Q: What does LAK give for Br_S (site 3 of 3) in Ag2PbGeS4 (#40) (12.5% Br)?
A: The total spin moment m_s of the cell is 1 Bohr magnetons and the largest on-site spin moment is 0.284 Bohr magnetons.

Task: estimate the HSE06 result for the Zr-Ru compound Zr5Ru (#12) (remark: doubtful: it includes the strain energy of another functional's geometry).
Answer: E_form -0.23 eV/atom

Q: What does PET-OMAD-S+D3(BJ) (machine-learned potential) give for neutral Se_S in SnSSe (#5) (36-atom cell, from the pure elements) (remark: doubtful: it relaxed to a cell whose proportions differ from the given one's by over 8%)?
A: The E_f is 0.29 eV.

Task: estimate the r2SCAN result for neutral V_Rh (11-fold site) in Rh-Ga compound Rh3Ga4 (#166) (28-atom cell, Rh-rich).
Answer: E_f 1.44 eV

Q: What does MS1 give for Se_Cl (site 1 of 6) in potassium technetium chloride KTcCl3 (#9) (1 in 24) (remark: doubtful: it includes the strain energy of another functional's geometry)?
A: The substitution energy is 1.27 eV.

Task: estimate the r2SCAN result for the Rh-Ni-In compound Rh4NiIn5 (#123).
Answer: cell parameter a 3.150 Å and cell parameter along the c axis 16.32 Å

Task: estimate the PBEsol result for neutral V_Sr in strontium magnesium sulfide Sr2MgS3 (#164) (24-atom cell) (remark: doubtful: the moment doesn't fit the electron count, so bands are partly filled on this k-mesh).
Answer: total spin moment m_s of the cell 1.678 Bohr magnetons and largest on-site spin moment 0.196 Bohr magnetons

Task: estimate the HSE12s result for neutral V_Pd in Zr-Pd-In compound ZrPdIn5 (#123) (28-atom cell).
Answer: DOS within ~0.4 eV of E_F 0.389 states/eV per atom